Calculated properties

At the rev-vdW-DF2 level, the reaction Ru(dmbd)(CO)3* → Ru(CH3C(CH2)C(CH2)CH2)(CO)3* + H* on Al-terminated RuAl(100) precovered with 6.2 CH3 per nm² (1.61 nm² cell, dmbd: 2,3-dimethylbutadiene) (remark: this method missed its lab check on clean surfaces' barriers; the barrier may be too high, as the path starts above the reactants' lowest state) shows an energy barrier for the surface reaction from the adsorbed initial state of 2.06 eV and a saddle-point energy with respect to the gaseous reactant of 1.42 eV.